| compound | symmetry | case | theory | strain along the (0001) plane normal [%] |
|---|---|---|---|---|
| Si3C2Sn | P3m1 | -1.2% biaxial strain in the (0001) plane | DFT (PBE) | 0.550 |
| chromium molybdenum nitride CrMoN2 | P-3m1 | ε_biax = +2% in the (0001) plane | DFT (PBEsol) | -1.065 |
| MoSTe | R3m | ε_biax = -3% in the (0001) plane | PBE+D3(BJ) | 1.951 |
| MoCrS2Se2 | P3m1 | -2.4% biaxial strain in the (0001) plane | rev-vdW-DF2 | 1.970 |
| cobalt nickel silicide Co2NiSi6 | P-3m1 | ε_biax = -1.2% in the (0001) plane | DFT (PBEsol) | 0.939 |
| GeSi7 | R3m | ε_biax = -3% in the (0001) plane | DFT-LDA | 1.432 |
| tetratantalum hafnium pentacarbide | R-3m | ε_biax = +0.5% in the (0001) plane | DFT (PBEsol) | -0.357 |
| hafnium titanium nitride HfTi4N5 | R-3m | ε_biax = -1% in the (0001) plane | DFT (PBEsol) | 0.787 |